* clean Ti(0001) surface, C atom (in CO; bonded to O, and to 3 Ti of the surface) of the adsorbed product of the step CoCp(CO)2 → Co(C5H5)(CO)* + CO*, coverage 0.84 per nm²: RPBE ΔSCF on r2SCAN+rVV10 geometries (remark: its lab check passed, but had no case like this; the product may have lower forms) core-level C 1s binding energy (from the Fermi level, calibrated to one measured line) 283.64 eV
* 2H-tungsten disulphide (P63/mmc), N–vacancy defect pair (N_{S}–V_{W}), 2H polytype, at the measured lattice, charge 0, Cs symmetry, atom: the defect's N, with 1 S and 2 W as neighbours: r2SCAN single-atom (Einstein) wavenumber (stiffest axis, with all other atoms held) 621 cm-1, single-atom (Einstein) wavenumber (middle axis, with all other atoms held) 476 cm-1, single-atom (Einstein) wavenumber (softest axis, with all other atoms held) 311 cm-1
* (100) surface of Si0.5Ge0.5 in the 2×1 reconstruction with one Cl at each end of every dimer, etch step (*Si)GeCl3 + *Si-Cl → *Si-*Si + GeCl4(g), where the two that stay were already bonded before the step (GeCl4 leaving, with a neighbour's Cl; once the site has reacted with 2 HCl), at the Ge that starts bonded to Cl at 2.15, Cl at 2.16, Cl at 2.16 and Si at 2.45 Å, whose 2.45 Å bond breaks, 1.22 nm² cell: HSE06-D3(BJ)//r2SCAN+rVV10 (remark: includes the strain of a crowded layer; its electronic state is in doubt; its k-points omit Γ, so the gap may be too wide; one random arrangement of the alloy; the saddle covers only part of the step) calculated gap of the thin slab with its surface states (at the transition state) 0.30 eV
* vitreous Ta2O5, one Ne atom, at one cell's lowest site, centred 3.07 Å from the nearest atom of the undisturbed glass, closest contact Ne to O 3.07 Å: rev-vdW-DF2 on r2SCAN+rVV10 geometries (remark: not checked against measurements; a learned potential made the glass) solution energy (from the free gas, negative if bound) -0.14 eV